1. bare m-HfO$_2$($\bar{1}$11) surface, C atom (bonded to O and W; one of 5 alike) of intact adsorbed W(CO)6, coverage 0.76 per nm²: HSE06 ΔSCF on r²SCAN+rVV10 geometries (remark: its lab check passed, but had no case like this) C 1s BE (vs. E$_{vac}$ of the adsorbate-free surface, one-point calibration to experiment) 292.66 eV
2. β-Ga$_2$O$_3$, Ga-site Hg, charge 0, spin 1/2, on the Ga site with 6 O at a mean 2.00 Å, about C1 symmetry, nucleus: O with 3 Ga at 1.87 to 2.10 Å and 1 Hg at 2.23 Å, 2.23 Å from the atom with the most spin: DFT-HSE06 integrated p spin density inside the atomic PAW sphere 0.126 electrons
3. reaction Rh(hfac)(CO)2* → Rh(hfac)(CO)* + CO* on Rh(211) precovered with 5.6 NH per nm², 1.78 nm² cell, hfac: hexafluoroacetylacetonate: r²SCAN+rVV10//rev-vdW-DF2 (remark: the same calculation in rev-vdW-DF2 missed its lab check on clean surfaces' barriers; the slab's lower magnetic state isn't used) intrinsic activation energy of the surface step, from the adsorbed reactant 0.27 eV, apparent activation barrier, referenced to the gas-phase reactant -3.07 eV
4. unpassivated Si(100) with a p(2×2) buckled-dimer reconstruction, reaction SiH2Cl2 → SiH2Cl* + Cl* (dissociative adsorption), 1.18 nm² cell: HSE06-D3(BJ)//r²SCAN+rVV10 (remark: not checked against measurements) adsorption energy prior to reaction (negative values indicate binding) -0.59 eV, product energy relative to the isolated reactants -2.50 eV, reaction energy from separated reactants to product at the most stable site found -2.55 eV
5. a-InGaZnO (In:Ga:Zn = 1:4:1), O atom (neighbours Ga at 1.90 Å (which has 4 O), Zn at 1.99 Å (5 O), Ga at 2.00 Å (3 O); 2.53 Å from the defect) at an O vacancy (charge 0; the missing O was bonded to 3 Ga; nearest metals Ga at 2.2 Å, Ga at 2.3 Å, Ga at 2.3 Å, Zn at 2.8 Å and Ga at 3.1 Å): DFT-r2SCAN (remark: not checked against measurements; a learned potential made the glass; includes a lasting rearrangement of the glass; with the core hole its sign may differ) O 1s binding energy shift without final-state effects, relative to the O average in the defect-free film -0.21 eV, initial-state O 1s core-level shift (CLS) from the same atom's binding energy in the pristine structure -0.40 eV
6. organosilicate glass (SiCOH) with CH3/Si = 1 (Si$_{22}$C$_{22}$O$_{33}$H$_{66}$ model), reaction Si-O + H2S → Si-SH + H-O of one molecule with one Si-O bond, at one 1.61 Å bond picked as typical, with the attacked Si bonded to 3 O and 1 C, and the leaving O to 2 Si at an angle of 149° to the bond, with the molecule beside it, before it reacts: r²SCAN+rVV10 (remark: the glass is a bond-switching model) q$_{Bader}$(attacked Si) 3.15 e, AIM charge on the departing oxygen atom -1.65 e, net Bader charge on the reacting molecule's S 0.06 e, net atomic charge of the transferred H from Bader analysis -0.02 e
7. monoclinic ZrO$_2$, complex formed by Zr-site Ti and an O interstitial, charge -1, spin 1/2, about C1 symmetry, nucleus: Ti with 7 O at 1.84 to 2.61 Å, part of the defect, 3.64 Å from the atom with the most spin: DFT-HSE06 (remark: this charge is never the stable one) spin density integrated over the atom's Voronoi cell -0.001 electrons, d contribution to the site's PAW-sphere spin magnetisation -0.001 electrons
8. Zr on Mo's site beside O on S's site in free-standing monolayer 2H-MoS2: DFT-HSE06 (remark: such values missed their lab check) E(-1/-2) - E$_{VBM}$ 1.95 eV, E$_{CBM}$ - E(-1/-2) 0.28 eV, ε(-1/-2) − E$_{vac}$ -4.43 eV
9. SiCl$_3$CH$_3$ adsorbed on the Si/Ti-terminated Ti$_5$Si$_3$(0001) surface: RPBE//rev-vdW-DF2 (remark: the same calculation in rev-vdW-DF2 missed its lab check; the program warned about an electronic state) E$_{ad}$ (negative = bound) 0.14 eV, formation energy relative to CH$_4$(g), SiH$_4$(g), HCl(g) and H$_2$(g) -1.82 eV
10. unsupported monoclinic θ-Al$_2$O$_3$(001) film (C2/m, 6 cation layers), indexed on a 11.8 × 2.9 × 5.6 Å cell, 2×1 cell, with 2 × (O replaced by NH) on each face per 34 Å² cell: LDA on r²SCAN+rVV10 geometries (remark: not checked against measurements) substitution energy relative to the clean slab, per O replaced by NH, with NH$_3$ as reactant and H$_2$O as by-product (negative if exothermic) 0.536 eV
11. vitreous Hf$_2$Si$_2$O$_5$N$_2$, reaction Si-O + NH3 → Si-NH2 + H-O of one molecule with one Si-O bond, at one 1.61 Å bond picked for a low transition state, with the attacked Si bonded to 3 O and 1 N, and the leaving O to 1 Si and 1 Hf at an angle of 166° to the bond: r²SCAN+rVV10 (remark: a learned potential made the glass; other bonds change too; the attacked bond doesn't fully break) zero-point contribution to the energy of reaction (referenced to the isolated molecule and pristine glass) 0.13 eV
12. Si DB (3 N back-bonds) with P on the Si site, Si$_3$N$_4$ on polar Al$_{0.25}$Ga$_{0.75}$N, near-interface, 1.0 Å into the amorphous Si3N4 from interface 2, the N face, (000-1), of Al0.25Ga0.75N against Si3N4: DFT-r2SCAN (remark: one site in one model; a metastable level in HSE06; the same calculation in HSE06 missed its lab check) energy of the +1/0 transition level relative to the valence-band edge of Al$_{0.25}$Ga$_{0.75}$N 1.09 eV
13. amorphous-phase InGaZnO$_4$, O atom (bonded to 1 In, 1 Ga and 1 Zn; 3.55 Å from the defect) at an O vacancy holding one H (charge -1; as H on metal; the missing O was bonded to 2 In and 2 Zn; nearest metals Zn at 1.8 Å, Zn at 2.0 Å, In at 2.1 Å, In at 2.6 Å and Zn at 3.8 Å): HSE06 on r²SCAN geometries (remark: such values missed their lab check; a learned potential made the glass; it may ionize in a larger cell; metals trap two of the electrons, and in HSE06 such forms are almost never as stable as charge +1; the sign means little, as η is near 1) ¹⁷O quadrupolar coupling constant C_Q -4.49 MHz
14. a single Ag adatom on Cu(110) under 1.5% of biaxial tension: transition-state theory on r²SCAN+rVV10 (remark: not checked against measurements; the prefactor is assumed, and may be tenfold off) exchange rate per path with a surface atom at 25 °C 15000 s⁻¹, exchange rate per path with a surface atom at 100 °C 600000 s⁻¹, exchange rate per path with a surface atom at 250 °C 4.2e+07 s⁻¹, exchange rate per path with a surface atom at 400 °C 4.4e+08 s⁻¹
15. regular Si atom (as a self-trapping site) near the interface of SiO2 on Si3N4, 2.4 Å into the amorphous Si3N4 from interface 1, at a site bonded to 4 N: DFT-r2SCAN (remark: one site in one model; shallow levels aren't counted) stable charge state q at E$_F$ = E$_V$ (amorphous Si$_3$N$_4$) 0.00 e, stable defect charge for the Fermi level at the bottom of the conduction band of amorphous Si$_3$N$_4$ -1 e
16. α-cristobalite SiO2(101) with 4.9 single silanols per nm², band of the O-H stretch of hydrogen-bonded OH bonded to Si (the higher in wavenumber of 2 such; one mode per cell) at the reacting site before the step O-Mo(NMe2)3* → O-MoH(NMe2)2* + MeN=CH2 (earlier: Mo(NMe2)4 binds at O-H and loses NMe2 as HNMe2), 1.6 nm² cell: DFT-PBEsol (remark: such values missed their lab check in r2SCAN+rVV10) ν̃_harm 3230 cm^-1